Calculated properties

MACE-MPA-0 (machine-learned potential) predicts that CoPd2PtTe6 (R-3) has a lowest optical-branch frequency at the BZ center (negative for an imaginary mode) of 52.01 cm-1. SevenNet-l3i5 (machine-learned potential) gives Ru3PtNiAl5 (P4mm) a second-order elastic constant C44 of 35.48 GPa, a Poisson's ratio (Hill) of 0.383, a polycrystalline longitudinal sound velocity of 5.365 km/s, a S-wave velocity of the polycrystalline material of 2.339 km/s and a Debye temperature from elastic wave velocities of 329.8 K. r2SCAN predicts that LaNi₂Ga (P6₃/mmc) has an atomic volume of 18.2 Å³/atom. SevenNet-0 (machine-learned potential) gives Y₄Co₂Sn₅ (C2/m) (+0.5% biaxial strain in the (010) plane) an elastic strain energy of 0.288 meV atom⁻¹ and a mean in-plane stress σ∥ (positive = tensile) of 0.390 GPa. r²SCAN+SOC predicts that Cs₂InBr₅ (P4/mmm) (remark: doubtful) has a hole conductivity effective mass (directional harmonic mean) of 1.292 m0. PET-MAD-S 1.6 (machine-learned potential) gives PdPtB (P2/m) an atomic volume of 12.9 Å³/atom. LDA gives Cs₄Pb₂Cl₄IBr₃ (Amm2) a calculated bandgap energy of 2.36 eV. r2SCAN predicts that CoNiAl₂ (Pmma) (+2% biaxial strain in the (010) plane) has a distance from Co to its farthest first-shell neighbor of 2.481 angstrom and a strain along the (010) plane normal of -1.707 %.